Q: What does r2SCAN give for Sc substituting for Zr (site 2 of 2) in Hf4Zr3N8 in C2/m (1 in 6)?
A: The lattice parameter a is 9.041 Å, the lattice parameter b is 9.049 Å, the c-axis lattice parameter is 6.389 Å, the average bond length at the dopant site (6 nearest neighbors) is 2.256 Å and the ΔV_atom/V_atom is -0.397 %.

Q: What does r2SCAN give for tetragonal MgZr3Co2(101) surface in P4/mmm (film thickness 5.9 Å)?
A: The magnetic moment per atom is 0.26 μB/atom.

Task: estimate the r2SCAN+D3(BJ) result for an As_S center (site 4 of 6) in trigonal HfSnS3Se in P3m1 (substitution level 1/18).
Answer: lattice parameter a 3.680 Å, c-axis lattice parameter 24.30 Å, average bond length at the dopant site (3 nearest neighbors) 2.706 Å and ΔV_atom/V_atom 0.604 %

Task: estimate the BEEF-vdW result for FrYO2 in P63/mmc.
Answer: electron effective mass m* 0.43 m_e